Simulation summary

crystal, symmetry, case, functional, remark, result
MnCu4ZnGa2, P4/mmm, -, GGA-PBEsol, -, density of states within about 0.4 eV of the Fermi level 0.368 states/eV per atom; spin polarisation near the Fermi level -11.36 %; largest spin moment on one atom 3.205 μB
HfZrI4Cl2, C2, 1 + 1 superlattice, rev-vdW-DF2, doubtful, density of states within about 0.4 eV of the Fermi level 0.542 states/eV per atom
HgAs2, P63/mmc, -, mBEEF, doubtful: it includes the strain energy of another functional's geometry, energy of formation 0.1 eV/atom
Zr6PtPd, Pm-3, -, LDA, -, calculated band gap 0.0 eV
ordered Ti0.75Hf0.25, P63/mmc, -, HSE, -, calculated band gap 0.0 eV
Co2Cu2NiAg, Amm2, 1 + 1 superlattice, GGA-PBEsol, -, density 9.623 g/cm³; mean distance to the nearest neighbour 2.437 Å; lattice constant a 3.795 Å; lattice constant b 3.530 Å; lattice constant c 10.60 Å; mean distance from Co to its 12 nearest neighbours 2.561 Å
Zr4RhAg, Cmmm, -, PET-OMAD-S (machine-learned potential), -, energy of formation -0.3 eV/atom
Li2RuIrNi2Ga2, P-4m2, 1 + 1 superlattice, GGA-PBEsol, -, density of states within about 0.4 eV of the Fermi level 0.683 states/eV per atom